Computed values

DFT-PBE gives neutral Va_{Cd} (site 7 of 8) in triclinic Cd8Se7Te (P1) (cell size N_atoms = 32) (remark: doubtful) a net spin magnetic moment per cell of 0.350 Bohr magnetons and a maximum spin magnetic moment on a single atom of 0.049 Bohr magnetons.
WC predicts that I_{S} in a sheet of molybdenum disulphide (with 7.14% iodine) has a net spin magnetic moment per cell of 1 Bohr magnetons and a maximum spin magnetic moment on a single atom of 0.275 Bohr magnetons.
DFT-HSE06 gives the (11-20) surface plane of hexagonal K2CdZnBi2 (P-6m2) (7.2 Å thick film) an E_vac − E_VBM of 4.06 eV.
DFT-r2SCAN gives the (11-20) surface of CuPt-ordered Ga2AsSb (R3m) (8.3 Å film) an E_vac − E_VBM of 4.93 eV.
r²SCAN+rVV10 gives the (11-20) surface plane of rhombohedral Al4P2AsSb (R3m) (4.0 Å thick film) an E_vac − E_VBM of 5.90 eV.
DFT (LDA) gives the (11-20) surface of LiFeSSe (P3m1) (7.0 Å film) (remark: doubtful) a mean nearest-neighbor separation of 2.199 Å, a z_max − z_min of the slab's atomic positions of 5.941 Å and a shortest interatomic contact of 2.055 Å.
DFT-PBEsol gives monoclinic MgZnSi2O6 (C2/c) a ΔHf of -2.62 eV per atom.
DFT-PBEsol predicts that cubic AgIr3 (Pm-3m) (remark: doubtful: it includes the strain energy of another functional's geometry) has a ΔHf of 0.51 eV per atom.